CN* dissociation to C* and N* on the Al/Sc termination of Al3Sc(111); optB88-vdW//rev-vdW-DF2 (remark: not checked against measurements; the surface itself rearranges; an adsorbed atom has sunk below the surface); reaction energy (each species adsorbed separately): -0.96 eV
NiAl(110), Al/Ni-terminated: cyclo[CH2CH2CH2CH2CH2]* → cyclo[CH2CH2CH2CH2CH]* + H*; r²SCAN+rVV10//rev-vdW-DF2 (remark: not checked against measurements); reaction energy (each species adsorbed separately): 0.63 eV